Within r2SCAN meta-GGA, interstitial Cu at the Σ13 (510)[001] symmetric tilt grain boundary in rock-salt TiN (most stable interstitial site, one solute atom per 0.91 nm²) (remark: not checked against measurements) is found to have a ΔE_seg (bulk interstitial reference in TiN, negative = segregation favored) of -7.33 eV.